Calculations on the (100) VCr7 surface (I4/mmm, tetragonal) (6.0 Å film) with HSE06 (remark: doubtful: it includes the strain energy of another functional's geometry) yield a γ_surf of 3.84 J m⁻².
Calculations on substitutional tantalum on the tungsten site in a sheet of Ag2WSe4 (1 in 4) with PBEsol (remark: doubtful) yield a total spin moment ms of the cell of 0.500 μ_B and a maximum local spin moment of 0.049 μ_B.
Calculations on the (10-11) body-centered cubic vanadium metal surface (10.2 Å film) with TM (remark: doubtful: it includes the strain energy of another functional's geometry) yield a γ_surf of 2.92 J m⁻². In experiments on V (bcc, Im-3m), the mean surface energy is 2.5 J/m².
Calculations on substitutional iridium on the tin site in distrontium stannate (Sr2SnO4) (P4_2/ncm, tetragonal) (1 in 4) with optB88-vdW yield a total spin moment ms of the cell of 1.001 μ_B and a maximum local spin moment of 0.605 μ_B.